CuP3O9 (Cc) / r2SCAN shifted to the HSE06 gap / calculated onset above band gap 0.06 eV / onset of direct absorption at 10 per μm 2.55 eV / direct absorption at 589 nm 0.00 per μm / efficiency of an ideal solar cell 0.5 μm thick by direct absorption 13.4 %
HgPuBr6 (C2/m) / HSE / calculated least direct gap 1.57 eV
Fe2Co3 (C2/m) / r²SCAN / mean Bader basin volume (Fe) 11.0 Å³ / mean Bader basin volume (Co) 11.5 Å³
Cs3AcU2S9 (P-3m1) / r2SCAN+rVV10 / nearest neighbours (U–S) 2.49 Å / nearest neighbours (Ac–S) 2.91 Å / nearest neighbours (Cs–S) 3.71 Å